hydroxylated α-cristobalite SiO2(101) (single silanols, 4.9 OH/nm²), band of the Hf-O stretch of OH bonded to Hf and In (one mode per cell) at the reacting site after the step Hf-O-H* + InMe3 → Hf-O-InMe2* + CH4 (earlier: HfCl4 binds at O-H and loses Cl as HCl, then H2O replaces the grafted group's Cl with OH, releasing HCl (three times)), A_cell = 1.6 nm²; rev-vdW-DF2 (remark: the product may have lower forms); average interatomic distance in the bonds that stretch: 2.031 Å